Simulation summary

Within r²SCAN, SrPt5Ga2 in Immm is found to have an abs. cross section per particle volume (small sphere in water, 400–700 nm) of 14 μm²/μm³ and an abs. cross section per particle volume (small sphere in water, 700–1350 nm) of 5.1 μm²/μm³. Within r²SCAN, CuPd5Ca6 in Immm, orthorhombic is found to have an abs. cross section per particle volume (small sphere in water, 400–700 nm) of 38 μm²/μm³ and an abs. cross section per particle volume (small sphere in water, 700–1350 nm) of 3.1 μm²/μm³. Au2Cu8Si in C2/m, monoclinic was studied in r²SCAN, where its abs. cross section per particle volume (small sphere in water, 400–700 nm) equals 25 μm²/μm³ and its abs. cross section per particle volume (small sphere in water, 700–1350 nm) equals 2.0 μm²/μm³. Within r²SCAN, Bi2AuPd2 in C2/m, monoclinic is found to have an abs. cross section per particle volume (small sphere in water, 400–700 nm) of 13 μm²/μm³ and an abs. cross section per particle volume (small sphere in water, 700–1350 nm) of 4.2 μm²/μm³. Within r2SCAN+rVV10, Bi7La3 in Cmmm, orthorhombic is found to have an abs. cross section per particle volume (small sphere in water, 400–700 nm) of 13 μm²/μm³ and an abs. cross section per particle volume (small sphere in water, 700–1350 nm) of 4.4 μm²/μm³. Within r²SCAN, Zn2In3Ga4 in C2/m is found to have an abs. cross section per particle volume (small sphere in water, 400–700 nm) of 4.6 μm²/μm³ and an abs. cross section per particle volume (small sphere in water, 700–1350 nm) of 1.2 μm²/μm³. GaZn3Ir2Ca2 in Cm, monoclinic was studied in r²SCAN, where its abs. cross section per particle volume (small sphere in water, 400–700 nm) equals 17 μm²/μm³ and its abs. cross section per particle volume (small sphere in water, 700–1350 nm) equals 5.3 μm²/μm³. Pd3La2Si in Fmmm, orthorhombic was studied in r²SCAN, where its abs. cross section per particle volume (small sphere in water, 400–700 nm) equals 20 μm²/μm³ and its abs. cross section per particle volume (small sphere in water, 700–1350 nm) equals 5.8 μm²/μm³. Al2Mg3 in P4_132, cubic was studied in r²SCAN, where its abs. cross section per particle volume (small sphere in water, 400–700 nm) equals 5.5 μm²/μm³ and its abs. cross section per particle volume (small sphere in water, 700–1350 nm) equals 1.6 μm²/μm³. Within r²SCAN, GaAg2MgSr in Imm2, orthorhombic is found to have an abs. cross section per particle volume (small sphere in water, 400–700 nm) of 28 μm²/μm³ and an abs. cross section per particle volume (small sphere in water, 700–1350 nm) of 4.4 μm²/μm³. Ru5La2Si4 in Fmmm, orthorhombic was studied in r²SCAN, where its abs. cross section per particle volume (small sphere in water, 400–700 nm) equals 15 μm²/μm³ and its abs. cross section per particle volume (small sphere in water, 700–1350 nm) equals 4.9 μm²/μm³. Within r²SCAN, TaAu5 in P4/mmm is found to have an abs. cross section per particle volume (small sphere in water, 400–700 nm) of 21 μm²/μm³ and an abs. cross section per particle volume (small sphere in water, 700–1350 nm) of 3.4 μm²/μm³.